Computed values

RuRhGa<sub>2</sub> (space group P4/mmm) was studied in PET-OMAD-S (machine-learned potential), where its bulk modulus B equals 201 GPa.
MgVGe (space group P4/nmm) was studied in HSE, where its bulk modulus B equals 100 GPa.
Within PET-OMAD-S (machine-learned potential), Ba<sub>4</sub>MgSe<sub>5</sub> (space group R-3m) is found to have a bulk modulus B of 42 GPa.
La7In (space group Fm-3m) was studied in r²SCAN, where its bulk modulus B equals 29 GPa.
Within PET-MAD-S 1.6 (machine-learned potential), CsK3S2 (space group P-4m2) is found to have a bulk modulus B of 19 GPa.
Within HSE, NaPt2Se3 (space group R-3m) is found to have a bulk modulus B of 34 GPa.
Within rVV10, P<sub>2</sub>SSe<sub>2</sub> (space group R-3m) is found to have a bulk modulus B of 44 GPa.
Within GGA-PBEsol, AlGa3AsSb3 (space group Pmm2) is found to have a bulk modulus B of 56 GPa.
Within DFT-LDA, LiTaO<sub>2</sub> (space group P6<sub>3</sub>/mmc) is found to have a bulk modulus B of 184 GPa.
InSb<sub>2</sub>O<sub>4</sub>Br (space group P4/mmm) was studied in GGA-PBEsol, where its bulk modulus B equals 82 GPa.
Na<sub>3</sub>WO<sub>3</sub>F<sub>3</sub> (space group R3) was studied in HSE, where its bulk modulus B equals 47 GPa.
Within GFN1-xTB (tight binding), SbB<sub>3</sub>N<sub>4</sub> (space group P-4m2) is found to have a bulk modulus B of 281 GPa.
Within GGA-PBEsol, TaWNb<sub>2</sub>C<sub>4</sub> (space group P3m1) is found to have a bulk modulus B of 319 GPa.
TaCu2Al (space group P4/mmm) was studied in GGA-PBEsol, where its bulk modulus B equals 168 GPa.
Within GGA-PBEsol, NiAuBi<sub>3</sub> (space group P2<sub>1</sub>/m) is found to have a bulk modulus B of 61 GPa.
Mo<sub>4</sub>W<sub>3</sub>Al (space group Pmmm) was studied in GGA-PBEsol, where its bulk modulus B equals 266 GPa.
Within PET-OMat-S (machine-learned potential), HfGe<sub>3</sub>Si<sub>2</sub>N<sub>8</sub> (space group R3m) is found to have a bulk modulus B of 228 GPa.
Fe<sub>2</sub>In<sub>3</sub> (space group P-3m1) was studied in GGA-PBEsol, where its bulk modulus B equals 93 GPa.
Hf<sub>2</sub>Ir<sub>6</sub>C (space group Fm-3m) was studied in MACE-MPA-0 (machine-learned potential), where its bulk modulus B equals 264 GPa.
MoNiRu (space group P-6m2) was studied in GGA-PBEsol, where its bulk modulus B equals 280 GPa.
Within GGA-PBEsol, La<sub>3</sub>In<sub>2</sub>Ge (space group P-3m1) is found to have a bulk modulus B of 57 GPa.
Within GGA-PBEsol, Mg<sub>2</sub>Pd<sub>3</sub>Sb (space group P-3m1) is found to have a bulk modulus B of 116 GPa.
In<sub>3</sub>GaAl<sub>3</sub>P<sub>7</sub> (space group R3m) was studied in PET-MAD-S 1.6 (machine-learned potential), where its bulk modulus B equals 73 GPa.
PtRuNi<sub>2</sub>Si<sub>2</sub> (space group P4mm) was studied in PET-OMat-S (machine-learned potential), where its bulk modulus B equals 214 GPa.